Computed values

At the hybrid DFT (HSE06) level, BaZn3Si (R3m) shows a theoretical band gap of 0.0 eV.

At the hybrid DFT (HSE06) level, InGaAl2Sb3As (Cm) shows a theoretical band gap of 0.6 eV.

At the DFT (r2SCAN) level, AgLiSn2Br6 (R3) (at the lattice parameters of NaLiSn2Br6) shows a theoretical band gap of 3.2 eV.

According to DFT (LDA), RbY2AgS4 (P-6m2) has a theoretical band gap of 1.9 eV.

According to MVS, MgHgSn2As4 (I-4) has a theoretical band gap of 1.2 eV.

At the DFT (PBEsol) level, TiPt2Ge3 (Pm) shows a theoretical band gap of 0.0 eV.

According to LDA (VWN), VRhZn (P4/nmm) (-1% isotropic strain within the (001) plane) has a theoretical band gap of 0.0 eV.

At the HISS+SOC level, Cu2ZrSe3 (C2/m) shows a theoretical band gap of 1.3 eV.

In experiments on MgSiP2 (I-42d), the band gap is 2.03 eV (chalcopyrite). At the r²SCANh level, chalcopyrite MgSiP2 (I-42d) shows a theoretical band gap of 2.1 eV.

According to hybrid DFT (HSE06), CaAg2Ge2 (I4/mmm) (at the lattice parameters of CaNi2Ge2) has a theoretical band gap of 0.0 eV.

At the DFT (r2SCAN) level, PdPtIn2 (Fm-3m) (at the lattice parameters of PdNiIn2) shows a theoretical band gap of 0.0 eV.

According to PBE0, ordered AlP0.4As0.6 (I-4m2) (+2% biaxial (110) strain at constant perpendicular cell length) has a theoretical band gap of 2.7 eV.